Simulation summary

Hg5PbS2Te4 (space group P3m1, trigonal) was studied in PBEsol (remark: without LO-TO splitting), where its ω_max(Γ) equals 243 1/cm. CdCl3 (space group C2, monoclinic) was studied in PBEsol, where its atomic volume equals 32 Å³ per atom.